Computed values

Task: estimate the rev-vdW-DF2 result for Ga3B3N4As2 (space group Amm2).
Answer: power reflection coefficient at 589 nm 27.77 %, n at 589 nm 3.189, imaginary part of the refractive index at 589 nm 0.338, n at 193 nm 1.889 and imaginary part of the refractive index at 193 nm 1.802

Q: What does DFT-LDA give for Co2Ga2Ge (space group P-3m1) (biaxial ε_∥ = -2%, (0001) plane)?
A: The average DOS within approximately ±0.2 eV of the Fermi level is 0.600 states/eV per atom.

Task: estimate the r2SCAN+D3(BJ) result for C6H2Br2N2O (space group P212121).
Answer: computed smallest valence-to-conduction band gap at the same k-point 2.133 eV

Task: estimate the GGA-PBEsol result for SnGePb4 (space group Cm) (-3% uniaxial strain along [010]).
Answer: atomic volume 36 A^3/atom

Q: What does r2SCAN+SOC give for Au4Sn (space group I4/m)?
A: The atomic volume is 18 A^3/atom.

Q: What does PET-OMat-S (machine-learned potential) give for KTlO (space group C2/m) (-3.6% uniaxial strain along [010])?
A: The elastic strain energy is 4.348 meV atom⁻¹ and the longitudinal stress in uniaxial tension (+) or compression (−) is -1.613 GPa.

Q: What does HSE06+D3(BJ) give for Ca6SO2Br6 (space group P-31m)?
A: The CBM effective mass is 0.72 m0.

Q: What does GGA-PBEsol give for BeHgGe2P4 (space group Fmm2)?
A: The atomic volume is 19 A^3/atom.

Task: estimate the GGA-PBEsol result for CsAsS3 (space group Immm).
Answer: atomic volume 30 A^3/atom

Q: What does r²SCAN give for ScCuAlSn (space group Pmmm)?
A: The bulk modulus B_0 is 92 GPa.

Task: estimate the GGA-PBEsol result for WRu5Si4 (space group P4/mmm).
Answer: ΔE_f -0.6 eV atom⁻¹

Task: estimate the rVV10 result for WSnS2Se2 (space group P-3m1).
Answer: lowest zone-center optical phonon frequency (negative if imaginary) 27.20 cm^-1

Q: What does GGA-PBEsol give for Ba2CoZnO2S2 (space group P3m1)?
A: The max. atomic spin moment m_s is 2.312 Bohr magnetons.

Task: estimate the r²SCAN result for Y2SiCrO8 (space group I-4) (under an applied pressure of 4 GPa).
Answer: atomic volume 11 A^3/atom

Task: estimate the PBEsol+SOC result for Si2CGe (space group Pmc21) (-0.5% biaxial strain in the (100) plane).
Answer: computed band-gap energy 0.0 eV

Task: estimate the DFT-LDA result for InPO (space group C2/m) (remark: doubtful: it includes the strain energy of another functional's geometry).
Answer: ΔE_f -0.8 eV atom⁻¹